At the DFT-PBEsol level, CrWZr4 (space group P4/mmm, tetragonal) shows an elastic constant C13 of 87.12 GPa, an elastic constant C33 of 158.8 GPa, an elastic constant C44 of 17.97 GPa, a largest spin moment on one atom of 1.159 μB, a Poisson's ratio (Hill average) of 0.392 and a longitudinal speed of sound in a polycrystal of 4.199 km/s.
According to DFT-PBEsol, GaB2N2P (space group I-4m2) has an elastic constant C13 of 135.3 GPa, an elastic constant C33 of 415.0 GPa, an elastic constant C44 of 195.8 GPa, a Poisson's ratio (Hill average) of 0.195, a Vickers hardness (empirical estimate) of 24.74 GPa and a longitudinal speed of sound in a polycrystal of 9.957 km/s.
According to DFT-PBEsol, RbZnLuBr6 (space group P312) has an elastic constant C13 of 10.41 GPa, an elastic constant C33 of 13.66 GPa, an elastic constant C44 of 5.44 GPa, a Poisson's ratio (Hill average) of 0.328, a longitudinal speed of sound in a polycrystal of 2.277 km/s and a transverse speed of sound in a polycrystal of 1.151 km/s.
According to DFT-PBEsol, Ir2HfY (space group P4/mmm, tetragonal) has an elastic constant C13 of 143.6 GPa, an elastic constant C33 of 254.9 GPa, an elastic constant C44 of 62.78 GPa, a Drude plasma energy (mean over directions) of 4.782 eV, a Drude plasma energy (in the basal plane) of 4.008 eV and a Drude plasma energy (along c) of 6.040 eV.
According to optPBE-vdW, KHSe (space group R3m, rhombohedral) has an elastic constant C13 of 9.19 GPa, an elastic constant C33 of 16.92 GPa, an elastic constant C44 of 10.51 GPa, a Poisson's ratio (Hill average) of 0.313, a longitudinal speed of sound in a polycrystal of 2.937 km/s and a transverse speed of sound in a polycrystal of 1.532 km/s.
According to DFT-HSE06, Y2CS (space group P6_3/mmc, hexagonal) has an elastic constant C13 of 50.70 GPa, an elastic constant C33 of 240.8 GPa, an elastic constant C44 of 72.41 GPa, a Poisson's ratio (Hill average) of 0.215, a longitudinal speed of sound in a polycrystal of 6.691 km/s and a transverse speed of sound in a polycrystal of 4.031 km/s.
According to DFT-PBEsol, SnLu2N (space group R-3m, rhombohedral) has an elastic constant C13 of 63.75 GPa, an elastic constant C33 of 214.3 GPa, an elastic constant C44 of 65.87 GPa, a Drude plasma energy (mean over directions) of 4.200 eV, a Drude plasma energy (in the basal plane) of 4.880 eV and a resistivity times mean free path, ρλ (mean over directions) of 20.43 10⁻¹⁶ Ω m².
At the DFT-PBEsol level, ordered Mg0.2Cd0.8S0.4Se0.6 (space group R3m, rhombohedral) shows an elastic constant C13 of 38.13 GPa, an elastic constant C33 of 86.28 GPa, an elastic constant C44 of 13.81 GPa, a Poisson's ratio (Hill average) of 0.364, a longitudinal speed of sound in a polycrystal of 3.931 km/s and a transverse speed of sound in a polycrystal of 1.816 km/s.